Relaxed structures from a DFT study of these cases:
- a 2-atom Re cluster on Mo(110)
- a single Re adatom on Mo(110)
- a 3-atom Re cluster on Mo(110)
- a 4-atom Re cluster on Mo(110)
- a 5-atom Re cluster on Mo(110)
- a 6-atom Re cluster on Mo(110)

They can include metastable forms and reference structures, such as a clean host or a free molecule. Learned potentials proposed many of the starting structures, and made any amorphous part.

A slab (Mo96Re), relaxed in r2SCAN+rVV10 with the first 48 atoms held:
97
Lattice="10.8887 -7.6995 0 7.2591 10.266 0 0 0 25.2" pbc="T T F"
Mo 7.259 -5.133 2
Mo 9.981 -5.133 2
Mo 3.63 -2.566 2
Mo 6.352 -2.566 2
Mo 9.074 -2.566 2
Mo 11.796 -2.566 2
Mo 0 0 2
Mo 2.722 0 2
Mo 5.444 0 2
Mo 8.166 0 2
Mo 10.889 0 2
Mo 13.611 0 2
Mo 1.815 2.566 2
Mo 4.537 2.566 2
Mo 7.259 2.566 2
Mo 9.981 2.566 2
Mo 12.704 2.566 2
Mo 15.426 2.566 2
Mo 3.63 5.133 2
Mo 6.352 5.133 2
Mo 9.074 5.133 2
Mo 11.796 5.133 2
Mo 5.444 7.7 2
Mo 8.166 7.7 2
Mo 9.074 -6.416 4.223
Mo 5.444 -3.85 4.223
Mo 8.166 -3.85 4.223
Mo 10.889 -3.85 4.223
Mo 1.815 -1.283 4.223
Mo 4.537 -1.283 4.223
Mo 7.259 -1.283 4.223
Mo 9.981 -1.283 4.223
Mo 12.704 -1.283 4.223
Mo 0.907 1.283 4.223
Mo 3.63 1.283 4.223
Mo 6.352 1.283 4.223
Mo 9.074 1.283 4.223
Mo 11.796 1.283 4.223
Mo 14.518 1.283 4.223
Mo 2.722 3.85 4.223
Mo 5.444 3.85 4.223
Mo 8.166 3.85 4.223
Mo 10.889 3.85 4.223
Mo 13.611 3.85 4.223
Mo 4.537 6.416 4.223
Mo 7.259 6.416 4.223
Mo 9.981 6.416 4.223
Mo 6.352 8.983 4.223
Mo 10.002 -5.104 6.419
Mo 5.442 -0.003 6.45
Mo 13.59 -0.029 6.419
Mo 7.261 2.57 6.449
Mo 15.426 2.566 6.439
Mo 10.892 -7.692 6.458
Mo 7.266 -5.127 6.458
Mo 6.35 -2.571 6.453
Mo 9.069 -2.559 6.458
Mo 11.796 -2.567 6.46
Mo 2.719 -0.003 6.453
Mo 8.163 0.002 6.451
Mo 10.88 0.002 6.458
Mo 16.327 -0.005 6.458
Mo 1.823 2.564 6.458
Mo 4.54 2.564 6.451
Mo 9.985 2.57 6.453
Mo 12.7 2.558 6.458
Mo 3.634 5.126 6.458
Mo 6.354 5.137 6.453
Mo 9.075 5.135 6.459
Mo 11.806 5.126 6.46
Mo 8.157 7.706 6.46
Mo 10.887 7.698 6.459
Mo 9.093 -6.387 8.621
Mo 10.883 -3.858 8.562
Mo 8.149 -3.833 8.597
Mo 4.536 -1.284 8.589
Mo 7.246 -1.275 8.585
Mo 9.979 -1.282 8.583
Mo 12.709 -1.275 8.562
Mo 0.929 1.272 8.597
Mo 3.641 1.274 8.585
Mo 6.352 1.283 8.583
Mo 9.062 1.292 8.585
Mo 11.774 1.294 8.597
Mo 14.497 1.256 8.621
Mo 2.725 3.848 8.584
Mo 5.457 3.841 8.585
Mo 8.167 3.851 8.589
Mo 10.904 3.853 8.599
Mo 4.554 6.4 8.597
Mo 7.257 6.431 8.598
Mo 9.981 6.416 8.589
Mo 12.705 6.4 8.599
Mo 9.059 8.98 8.598
Mo 17.219 1.298 8.701
Mo 13.631 3.836 8.701
Re 15.426 2.567 10.361

A slab (Mo96Re), relaxed in RPBE with the first 48 atoms held:
97
Lattice="10.9981 -7.7769 0 7.3321 10.3691 0 0 0 25.4533" pbc="T T F"
Mo 7.332 -5.185 2.02
Mo 10.081 -5.185 2.02
Mo 3.667 -2.592 2.02
Mo 6.416 -2.592 2.02
Mo 9.165 -2.592 2.02
Mo 11.915 -2.592 2.02
Mo 0 0 2.02
Mo 2.749 0 2.02
Mo 5.499 0 2.02
Mo 8.248 0 2.02
Mo 10.998 0 2.02
Mo 13.748 0 2.02
Mo 1.833 2.592 2.02
Mo 4.583 2.592 2.02
Mo 7.332 2.592 2.02
Mo 10.081 2.592 2.02
Mo 12.832 2.592 2.02
Mo 15.581 2.592 2.02
Mo 3.667 5.185 2.02
Mo 6.416 5.185 2.02
Mo 9.165 5.185 2.02
Mo 11.915 5.185 2.02
Mo 5.499 7.777 2.02
Mo 8.248 7.777 2.02
Mo 9.165 -6.481 4.265
Mo 5.499 -3.889 4.265
Mo 8.248 -3.889 4.265
Mo 10.998 -3.889 4.265
Mo 1.833 -1.296 4.265
Mo 4.583 -1.296 4.265
Mo 7.332 -1.296 4.265
Mo 10.081 -1.296 4.265
Mo 12.832 -1.296 4.265
Mo 0.916 1.296 4.265
Mo 3.667 1.296 4.265
Mo 6.416 1.296 4.265
Mo 9.165 1.296 4.265
Mo 11.915 1.296 4.265
Mo 14.664 1.296 4.265
Mo 2.749 3.889 4.265
Mo 5.499 3.889 4.265
Mo 8.248 3.889 4.265
Mo 10.998 3.889 4.265
Mo 13.748 3.889 4.265
Mo 4.583 6.48 4.265
Mo 7.332 6.48 4.265
Mo 10.081 6.48 4.265
Mo 6.416 9.073 4.265
Mo 10.999 -7.768 6.525
Mo 7.34 -5.18 6.524
Mo 10.103 -5.155 6.482
Mo 6.414 -2.598 6.518
Mo 9.16 -2.585 6.523
Mo 11.915 -2.592 6.524
Mo 2.745 -0.004 6.518
Mo 5.497 -0.004 6.515
Mo 8.245 0.002 6.515
Mo 10.99 0.002 6.523
Mo 13.727 -0.03 6.482
Mo 16.489 -0.004 6.525
Mo 1.841 2.59 6.523
Mo 4.586 2.59 6.515
Mo 7.335 2.596 6.515
Mo 10.086 2.596 6.518
Mo 12.83 2.583 6.524
Mo 15.581 2.592 6.506
Mo 3.671 5.177 6.523
Mo 6.417 5.19 6.518
Mo 9.167 5.187 6.524
Mo 11.926 5.177 6.526
Mo 8.237 7.785 6.526
Mo 10.996 7.775 6.524
Mo 10.992 -3.897 8.638
Mo 12.837 -1.288 8.638
Mo 9.185 -6.452 8.712
Mo 8.233 -3.87 8.674
Mo 4.582 -1.296 8.666
Mo 7.319 -1.287 8.662
Mo 10.078 -1.294 8.66
Mo 0.939 1.288 8.674
Mo 3.679 1.287 8.662
Mo 6.416 1.296 8.663
Mo 9.152 1.305 8.662
Mo 11.892 1.305 8.674
Mo 14.644 1.268 8.712
Mo 2.753 3.886 8.66
Mo 5.511 3.879 8.662
Mo 8.249 3.889 8.666
Mo 11.016 3.891 8.675
Mo 4.598 6.462 8.674
Mo 7.329 6.498 8.675
Mo 10.081 6.481 8.667
Mo 12.835 6.463 8.675
Mo 9.147 9.07 8.675
Mo 17.393 1.31 8.782
Mo 13.768 3.874 8.782
Re 15.581 2.592 10.469

A slab (Mo96Re), relaxed in PBEsol with the first 48 atoms held:
97
Lattice="10.8412 -7.6659 0 7.2275 10.2212 0 0 0 25.0901" pbc="T T F"
Mo 7.227 -5.111 1.991
Mo 9.938 -5.111 1.991
Mo 3.614 -2.555 1.991
Mo 6.324 -2.555 1.991
Mo 9.034 -2.555 1.991
Mo 11.745 -2.555 1.991
Mo 0 0 1.991
Mo 2.71 0 1.991
Mo 5.42 0 1.991
Mo 8.13 0 1.991
Mo 10.841 0 1.991
Mo 13.552 0 1.991
Mo 1.807 2.555 1.991
Mo 4.517 2.555 1.991
Mo 7.227 2.555 1.991
Mo 9.937 2.555 1.991
Mo 12.649 2.555 1.991
Mo 15.359 2.555 1.991
Mo 3.614 5.111 1.991
Mo 6.324 5.111 1.991
Mo 9.035 5.111 1.991
Mo 11.745 5.111 1.991
Mo 5.42 7.666 1.991
Mo 8.13 7.666 1.991
Mo 9.034 -6.388 4.205
Mo 5.42 -3.833 4.205
Mo 8.13 -3.833 4.205
Mo 10.841 -3.833 4.205
Mo 1.807 -1.277 4.205
Mo 4.517 -1.277 4.205
Mo 7.227 -1.278 4.205
Mo 9.938 -1.278 4.205
Mo 12.649 -1.277 4.205
Mo 0.903 1.277 4.205
Mo 3.614 1.277 4.205
Mo 6.324 1.277 4.205
Mo 9.034 1.277 4.205
Mo 11.745 1.277 4.205
Mo 14.455 1.277 4.205
Mo 2.71 3.833 4.205
Mo 5.42 3.833 4.205
Mo 8.13 3.833 4.205
Mo 10.841 3.833 4.205
Mo 13.552 3.833 4.205
Mo 4.517 6.388 4.205
Mo 7.227 6.388 4.205
Mo 9.938 6.388 4.205
Mo 6.324 8.944 4.205
Mo 10.842 -7.659 6.428
Mo 7.234 -5.107 6.427
Mo 9.956 -5.084 6.388
Mo 6.322 -2.561 6.421
Mo 11.745 -2.555 6.426
Mo 9.03 -2.549 6.426
Mo 2.706 -0.004 6.421
Mo 5.418 -0.004 6.418
Mo 8.128 0.002 6.417
Mo 10.834 0.002 6.426
Mo 13.533 -0.026 6.388
Mo 16.255 -0.004 6.428
Mo 12.647 2.548 6.428
Mo 1.815 2.553 6.426
Mo 4.52 2.553 6.417
Mo 7.23 2.559 6.418
Mo 9.942 2.559 6.42
Mo 15.358 2.555 6.411
Mo 3.618 5.104 6.426
Mo 6.326 5.116 6.421
Mo 9.036 5.113 6.426
Mo 11.754 5.104 6.428
Mo 8.121 7.673 6.428
Mo 10.839 7.663 6.426
Mo 10.837 -3.839 8.517
Mo 4.517 -1.278 8.542
Mo 7.216 -1.268 8.539
Mo 9.933 -1.274 8.538
Mo 12.652 -1.271 8.517
Mo 3.626 1.27 8.539
Mo 6.324 1.278 8.539
Mo 9.022 1.285 8.538
Mo 2.715 3.83 8.537
Mo 5.432 3.824 8.539
Mo 8.131 3.833 8.542
Mo 9.938 6.388 8.544
Mo 9.063 -6.349 8.579
Mo 8.114 -3.811 8.554
Mo 14.427 1.237 8.579
Mo 0.93 1.27 8.554
Mo 11.718 1.286 8.554
Mo 10.857 3.835 8.552
Mo 4.534 6.366 8.554
Mo 7.225 6.404 8.552
Mo 12.651 6.373 8.551
Mo 9.019 8.941 8.552
Mo 17.143 1.294 8.65
Mo 13.574 3.817 8.65
Re 15.358 2.556 10.306

A slab (Mo96Re2), relaxed in r2SCAN+rVV10 with the first 48 atoms held:
98
Lattice="10.8887 -7.6995 0 7.2591 10.266 0 0 0 25.2" pbc="T T F"
Mo 7.259 -5.133 2
Mo 9.981 -5.133 2
Mo 3.63 -2.566 2
Mo 6.352 -2.566 2
Mo 9.074 -2.566 2
Mo 11.796 -2.566 2
Mo 0 0 2
Mo 2.722 0 2
Mo 5.444 0 2
Mo 8.166 0 2
Mo 10.889 0 2
Mo 13.611 0 2
Mo 1.815 2.566 2
Mo 4.537 2.566 2
Mo 7.259 2.566 2
Mo 9.981 2.566 2
Mo 12.704 2.566 2
Mo 15.426 2.566 2
Mo 3.63 5.133 2
Mo 6.352 5.133 2
Mo 9.074 5.133 2
Mo 11.796 5.133 2
Mo 5.444 7.7 2
Mo 8.166 7.7 2
Mo 9.074 -6.416 4.223
Mo 5.444 -3.85 4.223
Mo 8.166 -3.85 4.223
Mo 10.889 -3.85 4.223
Mo 1.815 -1.283 4.223
Mo 4.537 -1.283 4.223
Mo 7.259 -1.283 4.223
Mo 9.981 -1.283 4.223
Mo 12.704 -1.283 4.223
Mo 0.907 1.283 4.223
Mo 3.63 1.283 4.223
Mo 6.352 1.283 4.223
Mo 9.074 1.283 4.223
Mo 11.796 1.283 4.223
Mo 14.518 1.283 4.223
Mo 2.722 3.85 4.223
Mo 5.444 3.85 4.223
Mo 8.166 3.85 4.223
Mo 10.889 3.85 4.223
Mo 13.611 3.85 4.223
Mo 4.537 6.416 4.223
Mo 7.259 6.416 4.223
Mo 9.981 6.416 4.223
Mo 6.352 8.983 4.223
Mo 9.978 -5.13 6.448
Mo 3.649 -2.551 6.43
Mo 9.077 -2.569 6.447
Mo 7.232 2.54 6.424
Mo 4.517 2.551 6.43
Mo 6.349 5.139 6.449
Mo 9.076 5.127 6.449
Mo 8.194 7.726 6.424
Mo 10.885 -7.691 6.455
Mo 12.695 -5.13 6.453
Mo 6.36 -2.57 6.453
Mo 11.805 -2.562 6.453
Mo 2.72 0.01 6.463
Mo 5.446 -0.01 6.463
Mo 8.17 -0.009 6.456
Mo 10.893 -0.001 6.453
Mo 13.619 -0.006 6.465
Mo 16.339 0.011 6.451
Mo 9.976 2.555 6.451
Mo 12.695 2.572 6.465
Mo 15.421 2.568 6.453
Mo 3.632 5.125 6.465
Mo 11.793 5.141 6.465
Mo 14.51 5.129 6.453
Mo 9.069 -6.396 8.586
Mo 11.788 -6.4 8.588
Mo 8.174 -3.865 8.584
Mo 10.882 -3.834 8.583
Mo 13.613 -3.829 8.599
Mo 1.807 -1.268 8.565
Mo 4.531 -1.313 8.566
Mo 7.267 -1.299 8.588
Mo 9.986 -1.304 8.587
Mo 12.724 -1.283 8.609
Mo 3.635 1.313 8.566
Mo 6.359 1.268 8.565
Mo 9.1 1.266 8.596
Mo 11.795 1.285 8.599
Mo 14.519 1.281 8.599
Mo 17.214 1.3 8.596
Mo 13.59 3.85 8.609
Mo 12.701 6.396 8.599
Mo 15.436 -1.259 8.684
Mo 8.186 3.781 8.664
Mo 10.878 3.825 8.685
Mo 5.47 3.852 8.662
Mo 9.955 6.414 8.661
Mo 7.24 6.485 8.665
Re 8.998 5.114 10.466
Re 6.429 5.152 10.466

A slab (Mo96Re2), relaxed in RPBE with the first 48 atoms held:
98
Lattice="10.9981 -7.7769 0 7.3321 10.3691 0 0 0 25.4533" pbc="T T F"
Mo 7.332 -5.185 2.02
Mo 10.081 -5.185 2.02
Mo 3.667 -2.592 2.02
Mo 6.416 -2.592 2.02
Mo 9.165 -2.592 2.02
Mo 11.915 -2.592 2.02
Mo 0 0 2.02
Mo 2.749 0 2.02
Mo 5.499 0 2.02
Mo 8.248 0 2.02
Mo 10.998 0 2.02
Mo 13.748 0 2.02
Mo 1.833 2.592 2.02
Mo 4.583 2.592 2.02
Mo 7.332 2.592 2.02
Mo 10.081 2.592 2.02
Mo 12.832 2.592 2.02
Mo 15.581 2.592 2.02
Mo 3.667 5.185 2.02
Mo 6.416 5.185 2.02
Mo 9.165 5.185 2.02
Mo 11.915 5.185 2.02
Mo 5.499 7.777 2.02
Mo 8.248 7.777 2.02
Mo 9.165 -6.481 4.265
Mo 5.499 -3.889 4.265
Mo 8.248 -3.889 4.265
Mo 10.998 -3.889 4.265
Mo 1.833 -1.296 4.265
Mo 4.583 -1.296 4.265
Mo 7.332 -1.296 4.265
Mo 10.081 -1.296 4.265
Mo 12.832 -1.296 4.265
Mo 0.916 1.296 4.265
Mo 3.667 1.296 4.265
Mo 6.416 1.296 4.265
Mo 9.165 1.296 4.265
Mo 11.915 1.296 4.265
Mo 14.664 1.296 4.265
Mo 2.749 3.889 4.265
Mo 5.499 3.889 4.265
Mo 8.248 3.889 4.265
Mo 10.998 3.889 4.265
Mo 13.748 3.889 4.265
Mo 4.583 6.48 4.265
Mo 7.332 6.48 4.265
Mo 10.081 6.48 4.265
Mo 6.416 9.073 4.265
Mo 10.995 -7.768 6.519
Mo 10.078 -5.182 6.512
Mo 12.823 -5.181 6.519
Mo 3.686 -2.576 6.493
Mo 6.424 -2.596 6.519
Mo 9.169 -2.595 6.512
Mo 11.924 -2.588 6.518
Mo 2.747 0.011 6.527
Mo 5.501 -0.011 6.527
Mo 8.252 -0.009 6.519
Mo 11.003 0 6.519
Mo 13.758 -0.006 6.531
Mo 4.562 2.576 6.493
Mo 7.301 2.567 6.487
Mo 10.073 2.583 6.517
Mo 12.821 2.598 6.531
Mo 15.575 2.592 6.519
Mo 3.671 5.175 6.53
Mo 6.413 5.191 6.517
Mo 9.168 5.178 6.517
Mo 11.91 5.194 6.53
Mo 14.654 5.18 6.518
Mo 5.508 7.787 6.517
Mo 8.28 7.802 6.487
Mo 1.827 -1.281 8.639
Mo 4.576 -1.327 8.641
Mo 3.673 1.327 8.641
Mo 6.422 1.281 8.639
Mo 9.16 -6.459 8.664
Mo 11.906 -6.463 8.664
Mo 8.256 -3.904 8.662
Mo 10.991 -3.873 8.662
Mo 13.752 -3.869 8.676
Mo 7.341 -1.314 8.664
Mo 10.086 -1.318 8.664
Mo 12.852 -1.298 8.685
Mo 9.188 1.279 8.671
Mo 11.913 1.299 8.677
Mo 14.666 1.293 8.677
Mo 17.391 1.313 8.671
Mo 13.727 3.89 8.685
Mo 12.826 6.461 8.676
Mo 15.591 -1.273 8.765
Mo 8.264 3.819 8.756
Mo 5.525 3.894 8.753
Mo 10.987 3.865 8.765
Mo 10.056 6.475 8.753
Mo 7.317 6.55 8.756
Re 6.492 5.214 10.577
Re 9.09 5.155 10.577

A slab (Mo96Re2), relaxed in PBEsol with the first 48 atoms held:
98
Lattice="10.8412 -7.6659 0 7.2275 10.2212 0 0 0 25.0901" pbc="T T F"
Mo 7.227 -5.111 1.991
Mo 9.938 -5.111 1.991
Mo 3.614 -2.555 1.991
Mo 6.324 -2.555 1.991
Mo 9.034 -2.555 1.991
Mo 11.745 -2.555 1.991
Mo 0 0 1.991
Mo 2.71 0 1.991
Mo 5.42 0 1.991
Mo 8.13 0 1.991
Mo 10.841 0 1.991
Mo 13.552 0 1.991
Mo 1.807 2.555 1.991
Mo 4.517 2.555 1.991
Mo 7.227 2.555 1.991
Mo 9.937 2.555 1.991
Mo 12.649 2.555 1.991
Mo 15.359 2.555 1.991
Mo 3.614 5.111 1.991
Mo 6.324 5.111 1.991
Mo 9.035 5.111 1.991
Mo 11.745 5.111 1.991
Mo 5.42 7.666 1.991
Mo 8.13 7.666 1.991
Mo 9.034 -6.388 4.205
Mo 5.42 -3.833 4.205
Mo 8.13 -3.833 4.205
Mo 10.841 -3.833 4.205
Mo 1.807 -1.277 4.205
Mo 4.517 -1.277 4.205
Mo 7.227 -1.278 4.205
Mo 9.938 -1.278 4.205
Mo 12.649 -1.277 4.205
Mo 0.903 1.277 4.205
Mo 3.614 1.277 4.205
Mo 6.324 1.277 4.205
Mo 9.034 1.277 4.205
Mo 11.745 1.277 4.205
Mo 14.455 1.277 4.205
Mo 2.71 3.833 4.205
Mo 5.42 3.833 4.205
Mo 8.13 3.833 4.205
Mo 10.841 3.833 4.205
Mo 13.552 3.833 4.205
Mo 4.517 6.388 4.205
Mo 7.227 6.388 4.205
Mo 9.938 6.388 4.205
Mo 6.324 8.944 4.205
Mo 10.838 -7.658 6.423
Mo 9.934 -5.108 6.415
Mo 12.641 -5.106 6.422
Mo 6.331 -2.56 6.422
Mo 9.038 -2.558 6.415
Mo 3.63 -2.543 6.401
Mo 11.755 -2.55 6.421
Mo 2.709 0.011 6.43
Mo 5.422 -0.011 6.43
Mo 8.134 -0.008 6.423
Mo 10.847 0.001 6.422
Mo 13.561 -0.005 6.434
Mo 4.501 2.544 6.401
Mo 7.202 2.533 6.392
Mo 9.931 2.546 6.421
Mo 12.639 2.56 6.434
Mo 15.353 2.554 6.422
Mo 3.618 5.105 6.432
Mo 6.321 5.117 6.42
Mo 9.037 5.104 6.42
Mo 11.74 5.116 6.432
Mo 14.445 5.105 6.421
Mo 5.427 7.676 6.421
Mo 8.157 7.688 6.393
Mo 9.031 -6.368 8.54
Mo 11.738 -6.368 8.542
Mo 8.138 -3.846 8.539
Mo 10.834 -3.819 8.539
Mo 1.802 -1.256 8.519
Mo 4.513 -1.304 8.521
Mo 7.235 -1.298 8.542
Mo 9.941 -1.298 8.54
Mo 3.618 1.305 8.521
Mo 6.329 1.256 8.519
Mo 13.553 -3.816 8.554
Mo 12.666 -1.28 8.561
Mo 9.056 1.255 8.551
Mo 11.744 1.279 8.554
Mo 14.456 1.276 8.554
Mo 17.144 1.301 8.551
Mo 5.434 3.83 8.62
Mo 8.132 3.757 8.614
Mo 10.829 3.815 8.635
Mo 13.533 3.836 8.561
Mo 4.529 6.406 8.635
Mo 9.924 6.391 8.62
Mo 12.646 6.371 8.555
Mo 7.226 6.464 8.615
Re 6.406 5.143 10.415
Re 8.954 5.077 10.414

A slab (Mo96Re3), relaxed in r2SCAN+rVV10 with the first 48 atoms held:
99
Lattice="10.8887 -7.6995 0 7.2591 10.266 0 0 0 25.2" pbc="T T F"
Mo 7.259 -5.133 2
Mo 9.981 -5.133 2
Mo 3.63 -2.566 2
Mo 6.352 -2.566 2
Mo 9.074 -2.566 2
Mo 11.796 -2.566 2
Mo 0 0 2
Mo 2.722 0 2
Mo 5.444 0 2
Mo 8.166 0 2
Mo 10.889 0 2
Mo 13.611 0 2
Mo 1.815 2.566 2
Mo 4.537 2.566 2
Mo 7.259 2.566 2
Mo 9.981 2.566 2
Mo 12.704 2.566 2
Mo 15.426 2.566 2
Mo 3.63 5.133 2
Mo 6.352 5.133 2
Mo 9.074 5.133 2
Mo 11.796 5.133 2
Mo 5.444 7.7 2
Mo 8.166 7.7 2
Mo 9.074 -6.416 4.223
Mo 5.444 -3.85 4.223
Mo 8.166 -3.85 4.223
Mo 10.889 -3.85 4.223
Mo 1.815 -1.283 4.223
Mo 4.537 -1.283 4.223
Mo 7.259 -1.283 4.223
Mo 9.981 -1.283 4.223
Mo 12.704 -1.283 4.223
Mo 0.907 1.283 4.223
Mo 3.63 1.283 4.223
Mo 6.352 1.283 4.223
Mo 9.074 1.283 4.223
Mo 11.796 1.283 4.223
Mo 14.518 1.283 4.223
Mo 2.722 3.85 4.223
Mo 5.444 3.85 4.223
Mo 8.166 3.85 4.223
Mo 10.889 3.85 4.223
Mo 13.611 3.85 4.223
Mo 4.537 6.416 4.223
Mo 7.259 6.416 4.223
Mo 9.981 6.416 4.223
Mo 6.352 8.983 4.223
Mo 10.009 -5.094 6.422
Mo 9.076 -2.542 6.432
Mo 8.161 0.008 6.45
Mo 13.599 -0.017 6.437
Mo 16.307 -0.016 6.432
Mo 12.697 2.537 6.432
Mo 1.837 2.577 6.432
Mo 4.546 2.564 6.449
Mo 7.258 2.564 6.444
Mo 9.073 5.132 6.447
Mo 7.254 -5.128 6.451
Mo 3.629 -2.567 6.467
Mo 6.354 -2.564 6.467
Mo 11.803 -2.556 6.466
Mo 0.007 -0.003 6.451
Mo 2.724 0.003 6.467
Mo 5.438 -0.01 6.454
Mo 10.878 0.003 6.458
Mo 9.978 2.567 6.453
Mo 15.428 2.57 6.455
Mo 3.636 5.124 6.459
Mo 6.353 5.13 6.453
Mo 11.788 5.123 6.458
Mo 8.159 7.689 6.458
Mo 10.912 -3.817 8.559
Mo 4.521 -1.306 8.622
Mo 7.246 -1.285 8.603
Mo 9.948 -1.274 8.574
Mo 12.728 -1.249 8.566
Mo 3.633 1.271 8.603
Mo 6.336 1.261 8.579
Mo 9.059 1.288 8.585
Mo 11.795 1.296 8.567
Mo 2.742 3.821 8.574
Mo 5.453 3.838 8.585
Mo 8.151 3.827 8.582
Mo 10.866 3.865 8.6
Mo 4.549 6.42 8.567
Mo 7.281 6.4 8.599
Mo 9.984 6.42 8.604
Mo 11.792 -6.414 8.653
Mo 9.139 -6.323 8.665
Mo 8.17 -3.853 8.653
Mo 14.545 1.321 8.68
Mo 13.548 3.856 8.692
Mo 12.675 6.41 8.68
Mo 6.379 8.926 8.692
Mo 9.077 8.954 8.68
Re 18.051 2.537 10.503
Re 15.53 2.714 10.541
Re 14.523 5.032 10.503

A slab (Mo96Re3), relaxed in RPBE with the first 48 atoms held:
99
Lattice="10.9981 -7.7769 0 7.3321 10.3691 0 0 0 25.4533" pbc="T T F"
Mo 7.332 -5.185 2.02
Mo 10.081 -5.185 2.02
Mo 3.667 -2.592 2.02
Mo 6.416 -2.592 2.02
Mo 9.165 -2.592 2.02
Mo 11.915 -2.592 2.02
Mo 0 0 2.02
Mo 2.749 0 2.02
Mo 5.499 0 2.02
Mo 8.248 0 2.02
Mo 10.998 0 2.02
Mo 13.748 0 2.02
Mo 1.833 2.592 2.02
Mo 4.583 2.592 2.02
Mo 7.332 2.592 2.02
Mo 10.081 2.592 2.02
Mo 12.832 2.592 2.02
Mo 15.581 2.592 2.02
Mo 3.667 5.185 2.02
Mo 6.416 5.185 2.02
Mo 9.165 5.185 2.02
Mo 11.915 5.185 2.02
Mo 5.499 7.777 2.02
Mo 8.248 7.777 2.02
Mo 9.165 -6.481 4.265
Mo 5.499 -3.889 4.265
Mo 8.248 -3.889 4.265
Mo 10.998 -3.889 4.265
Mo 1.833 -1.296 4.265
Mo 4.583 -1.296 4.265
Mo 7.332 -1.296 4.265
Mo 10.081 -1.296 4.265
Mo 12.832 -1.296 4.265
Mo 0.916 1.296 4.265
Mo 3.667 1.296 4.265
Mo 6.416 1.296 4.265
Mo 9.165 1.296 4.265
Mo 11.915 1.296 4.265
Mo 14.664 1.296 4.265
Mo 2.749 3.889 4.265
Mo 5.499 3.889 4.265
Mo 8.248 3.889 4.265
Mo 10.998 3.889 4.265
Mo 13.748 3.889 4.265
Mo 4.583 6.48 4.265
Mo 7.332 6.48 4.265
Mo 10.081 6.48 4.265
Mo 6.416 9.073 4.265
Mo 7.33 -5.181 6.523
Mo 10.111 -5.143 6.485
Mo 3.666 -2.593 6.534
Mo 6.419 -2.591 6.533
Mo 9.167 -2.567 6.493
Mo 11.924 -2.58 6.527
Mo 0.004 -0.001 6.523
Mo 2.75 0.004 6.533
Mo 5.491 -0.011 6.52
Mo 8.241 0.007 6.516
Mo 10.986 0.003 6.523
Mo 13.736 -0.016 6.498
Mo 16.467 -0.013 6.494
Mo 1.856 2.603 6.493
Mo 4.592 2.588 6.515
Mo 7.33 2.59 6.51
Mo 10.078 2.593 6.517
Mo 12.829 2.559 6.494
Mo 15.583 2.595 6.528
Mo 3.672 5.175 6.523
Mo 6.418 5.182 6.518
Mo 9.166 5.186 6.513
Mo 11.911 5.173 6.525
Mo 8.239 7.769 6.525
Mo 11.022 -3.854 8.63
Mo 10.046 -1.291 8.648
Mo 12.857 -1.259 8.639
Mo 11.917 1.308 8.641
Mo 2.766 3.857 8.648
Mo 4.592 6.487 8.641
Mo 11.91 -6.482 8.741
Mo 8.249 -3.893 8.741
Mo 4.566 -1.32 8.698
Mo 7.32 -1.3 8.681
Mo 3.667 1.284 8.681
Mo 6.402 1.277 8.66
Mo 9.148 1.299 8.662
Mo 5.507 3.874 8.662
Mo 8.231 3.863 8.661
Mo 10.976 3.897 8.673
Mo 7.348 6.463 8.673
Mo 10.083 6.483 8.681
Mo 9.236 -6.38 8.759
Mo 14.694 1.338 8.769
Mo 13.687 3.891 8.785
Mo 12.802 6.476 8.758
Mo 6.439 9.016 8.785
Mo 9.17 9.044 8.758
Re 18.231 2.554 10.616
Re 14.662 5.079 10.616
Re 15.694 2.753 10.659
